Computed values

When Cd2ZnTeO6 (space group R3) is calculated with r2SCAN, the hole effective mass in the heaviest direction is 8.57 m₀, the vertical energy spacing from the valence band edge to the next band below is 0.10 eV, the smallest vertical gap to the next band up among states near the conduction band edge is 4.14 eV, the minimum energy spacing between the highest and second-highest valence bands near the band edge is 0.00 eV, the magnitude of the exchange splitting of the conduction band edge is 0.00 eV and the depth of the highest opposite-spin valence state below the valence band maximum is 0.00 eV.

When Cs2NaSbCl6 double perovskite (space group Fm-3m) is calculated with r2SCAN+rVV10, the hole effective mass in the heaviest direction is 2.48 m₀, the vertical energy spacing from the valence band edge to the next band below is 1.56 eV, the smallest vertical gap to the next band up among states near the conduction band edge is 0.71 eV, the minimum energy spacing between the highest and second-highest valence bands near the band edge is 1.23 eV, the maximum electron or hole effective mass over all directions is 2.48 m₀ and the larger of the electron and hole density-of-states effective masses is 8.39 m₀.

When Ge4Te3I2 (space group P-3m1) is calculated with r2SCAN+rVV10, the hole effective mass in the heaviest direction is 2.70 m₀, the vertical energy spacing from the valence band edge to the next band below is 0.55 eV, the smallest vertical gap to the next band up among states near the conduction band edge is 0.00 eV, the minimum energy spacing between the highest and second-highest valence bands near the band edge is 0.31 eV and the average in-plane mh* is 0.07 m₀.

When Ba2YNbO6 (space group Fm-3m) is calculated with r2SCAN, the hole effective mass in the heaviest direction is 2.19 m₀, the vertical energy spacing from the valence band edge to the next band below is 0.00 eV, the smallest vertical gap to the next band up among states near the conduction band edge is 0.00 eV and the minimum energy spacing between the highest and second-highest valence bands near the band edge is 0.00 eV.

When GaTeCl (space group Pnnm) is calculated with r2SCAN, the hole effective mass in the heaviest direction is 4.385 m₀, the vertical energy spacing from the valence band edge to the next band below is 0.11 eV, the averaged effective mass of the heavier carrier type (electron or hole) is 0.49 m₀ and the heavier-to-lighter carrier mean effective mass ratio is 1.04.

When wurtzite GeSi (space group P63mc) is calculated with r2SCAN+rVV10, the hole effective mass in the heaviest direction is 0.52 m₀, the vertical energy spacing from the valence band edge to the next band below is 0.00 eV, the smallest vertical gap to the next band up among states near the conduction band edge is 0.26 eV, the minimum energy spacing between the highest and second-highest valence bands near the band edge is 0.00 eV and the complexity factor Nv*K* for electrons is 13.3.

When antimony selenoiodide (SbSeI) (space group Pnma) is calculated with r2SCAN+rVV10, the hole effective mass in the heaviest direction is 1.57 m₀, the vertical energy spacing from the valence band edge to the next band below is 0.09 eV, the smallest vertical gap to the next band up among states near the conduction band edge is 0.00 eV, the minimum energy spacing between the highest and second-highest valence bands near the band edge is 0.00 eV and the averaged effective mass of the heavier carrier type (electron or hole) is 1.21 m₀.

When scheelite-type yttrium orthovanadate is calculated with r2SCAN, the hole effective mass in the heaviest direction is 9.83 m₀, the vertical energy spacing from the valence band edge to the next band below is 0.00 eV, the smallest vertical gap to the next band up among states near the conduction band edge is 0.00 eV, the minimum energy spacing between the highest and second-highest valence bands near the band edge is 0.00 eV, the magnitude of the exchange splitting of the conduction band edge is 0.00 eV and the depth of the highest opposite-spin valence state below the valence band maximum is 0.00 eV.

We ran r2SCAN on vacancy-ordered double perovskite potassium hexachloropalladate (space group Fm-3m) and found that its hole effective mass in the heaviest direction is 1.907 m₀, its vertical energy spacing from the valence band edge to the next band below is 0.00 eV, its maximum electron or hole effective mass over all directions is 1.91 m₀ and its larger of the electron and hole density-of-states effective masses is 7.56 m₀.

We ran r2SCAN+rVV10 on GaPSeS3 (space group P21/c) and found that its hole effective mass in the heaviest direction is 3.10 m₀, its vertical energy spacing from the valence band edge to the next band below is 0.27 eV, its smallest vertical gap to the next band up among states near the conduction band edge is 0.01 eV, its minimum energy spacing between the highest and second-highest valence bands near the band edge is 0.12 eV, its magnitude of the exchange splitting of the conduction band edge is 0.00 eV and its depth of the highest opposite-spin valence state below the valence band maximum is 0.00 eV.

We ran r2SCAN on Bi2CaSb2O9 (space group Fmm2) and found that its hole effective mass in the heaviest direction is 45.76 m₀, its vertical energy spacing from the valence band edge to the next band below is 0.17 eV, its smallest vertical gap to the next band up among states near the conduction band edge is 1.61 eV and its minimum energy spacing between the highest and second-highest valence bands near the band edge is 0.09 eV.

We ran r2SCAN+rVV10 on YInS3 (space group R3m) and found that its hole effective mass in the heaviest direction is 1.70 m₀, its vertical energy spacing from the valence band edge to the next band below is 0.00 eV, its smallest vertical gap to the next band up among states near the conduction band edge is 2.60 eV, its minimum energy spacing between the highest and second-highest valence bands near the band edge is 0.00 eV, its magnitude of the exchange splitting of the conduction band edge is 0.00 eV and its depth of the highest opposite-spin valence state below the valence band maximum is 0.00 eV.

When silver chromium disulfide (AgCrS2) (space group R3m) is calculated with r2SCAN, the hole effective mass in the heaviest direction is 2.61 m₀, the vertical energy spacing from the valence band edge to the next band below is 0.00 eV, the smallest vertical gap to the next band up among states near the conduction band edge is 0.45 eV and the minimum energy spacing between the highest and second-highest valence bands near the band edge is 0.00 eV.

We ran r2SCAN on La2CaO3Te (space group C2/m) and found that its hole effective mass in the heaviest direction is 8.68 m₀, its vertical energy spacing from the valence band edge to the next band below is 0.15 eV, its smallest vertical gap to the next band up among states near the conduction band edge is 0.45 eV, its minimum energy spacing between the highest and second-highest valence bands near the band edge is 0.02 eV, its magnitude of the exchange splitting of the conduction band edge is 0.00 eV and its depth of the highest opposite-spin valence state below the valence band maximum is 0.00 eV.

We ran r2SCAN+rVV10 on NiCr2Se2S2 (space group C2/m) and found that its hole effective mass in the heaviest direction is 2.54 m₀, its vertical energy spacing from the valence band edge to the next band below is 0.52 eV, its smallest vertical gap to the next band up among states near the conduction band edge is 0.18 eV and its minimum energy spacing between the highest and second-highest valence bands near the band edge is 0.37 eV.

When TaScLi4N4 (space group P2/m) is calculated with r2SCAN, the hole effective mass in the heaviest direction is 4.14 m₀, the vertical energy spacing from the valence band edge to the next band below is 0.05 eV, the smallest vertical gap to the next band up among states near the conduction band edge is 1.41 eV and the minimum energy spacing between the highest and second-highest valence bands near the band edge is 0.00 eV.

In experiments on ZnGeP2 (I-42d), the hole mass is 0.5 m_e (chalcopyrite). We ran r2SCAN on chalcopyrite ZGP (space group I-42d) and found that its hole effective mass in the heaviest direction is 0.41 m₀, its vertical energy spacing from the valence band edge to the next band below is 0.08 eV, its smallest vertical gap to the next band up among states near the conduction band edge is 0.00 eV, its minimum energy spacing between the highest and second-highest valence bands near the band edge is 0.01 eV, its magnitude of the exchange splitting of the conduction band edge is 0.00 eV and its depth of the highest opposite-spin valence state below the valence band maximum is 0.00 eV.

When Cs2HgCdCl6 (space group Fm-3m) is calculated with r2SCAN+rVV10, the hole effective mass in the heaviest direction is 0.67 m₀, the vertical energy spacing from the valence band edge to the next band below is 0.00 eV, the smallest vertical gap to the next band up among states near the conduction band edge is 4.89 eV, the minimum energy spacing between the highest and second-highest valence bands near the band edge is 0.00 eV, the maximum electron or hole effective mass over all directions is 0.67 m₀ and the larger of the electron and hole density-of-states effective masses is 4.20 m₀.

When TlK3F4 (space group Fmm2) is calculated with r2SCAN, the hole effective mass in the heaviest direction is 18.72 m₀, the vertical energy spacing from the valence band edge to the next band below is 2.41 eV, the smallest vertical gap to the next band up among states near the conduction band edge is 0.52 eV, the minimum energy spacing between the highest and second-highest valence bands near the band edge is 2.31 eV, the averaged effective mass of the heavier carrier type (electron or hole) is 0.95 m₀ and the heavier-to-lighter carrier mean effective mass ratio is 1.11.

We ran PBE on aluminium arsenate (AlAsO4) (space group I4_1md) and found that its hole effective mass in the heaviest direction is 2.18 m₀, its hole DOS mass is 1.48 m₀, its vertical energy spacing from the valence band edge to the next band below is 0.63 eV and its minimum energy spacing between the highest and second-highest valence bands near the band edge is 0.56 eV.

We ran r2SCAN+rVV10 on Au2ZnSiSe4 (space group I-4) and found that its hole effective mass in the heaviest direction is 0.77 m₀, its vertical energy spacing from the valence band edge to the next band below is 0.22 eV, its smallest vertical gap to the next band up among states near the conduction band edge is 1.92 eV, its minimum energy spacing between the highest and second-highest valence bands near the band edge is 0.14 eV and its averaged effective mass of the heavier carrier type (electron or hole) is 0.67 m₀.

We ran r2SCAN on strontium orthostannate (Sr2SnO4) (space group Cmce) and found that its hole effective mass in the heaviest direction is 8.24 m₀, its vertical energy spacing from the valence band edge to the next band below is 0.21 eV, its smallest vertical gap to the next band up among states near the conduction band edge is 2.08 eV and its minimum energy spacing between the highest and second-highest valence bands near the band edge is 0.00 eV.

We ran r2SCAN on AlZn4PS4 (space group Imm2) (remark: or more) and found that its hole effective mass in the heaviest direction is 50 m₀.

When Zn2P2S6 (space group C2/m) is calculated with r2SCAN+rVV10, the hole effective mass in the heaviest direction is 5.71 m₀, the vertical energy spacing from the valence band edge to the next band below is 0.74 eV, the smallest vertical gap to the next band up among states near the conduction band edge is 1.14 eV, the minimum energy spacing between the highest and second-highest valence bands near the band edge is 0.40 eV, the magnitude of the exchange splitting of the conduction band edge is 0.00 eV and the depth of the highest opposite-spin valence state below the valence band maximum is 0.00 eV.